DFT results

Al6HfZr5 (C2/m, no. 12), middle impurity pair by HSE06 hybrid DFT (remark: doubtful: it includes the strain energy of another functional's geometry) -> interaction energy of the pair (negative for attraction) -0.003 eV
Fe7Ir (I4/mmm), (100) surface, 4.0 Å film by r2SCAN+rVV10 -> theoretical band gap 0.0 eV
Al2B6Mg, (10-10) thin film, t_film ≈ 14 Å, surface ∥ parent {11-20}_hex, Sn replacing the outermost Al by DFT (PBEsol) -> density of states within about 0.2 eV of the Fermi level 0.168 states/eV per atom
Si2Y, (110) thin film, approximately 8 Å thick, with La on the outermost Y sites by rev-vdW-DF2 -> work function 3.6 eV
SnGe6Si (Cm), neutral Ge vacancy (site 10 of 12), 48-atom cell, from the pure elements by DFT (PBEsol) (remark: doubtful: it relaxed to a cell whose proportions differ from the given one's by over 8%) -> defect formation energy 0.7 eV
Cu4Ni4Rh (I4/mmm, no. 139), (001) slab, 7.0 Å thick film by DFT (PBEsol) -> mean distance to the nearest neighbour 2.450 Å, distance between the film's outermost nuclei 5.246 Å, shortest distance between two atoms 2.431 Å
HfMoNb2 (P4/mmm, no. 123), (110) slab, 4.6 Å thick film by DFT (PBEsol) -> density of states within about 0.2 eV of the Fermi level 1.444 states/eV per atom
LiPbRhZr (F-43m, no. 216), neutral vacant lead site, 32 atoms per supercell, pure elements as reference by DFT (PBEsol) -> defect formation energy 4.1 eV